Computed values

Na3Au2O4F (C2/m) by DFT (r2SCAN) => energy of formation -1.29 eV per atom
ScAlO3 (C2/c, No. 15) by DFT (PBE) => energy of formation -3.24 eV per atom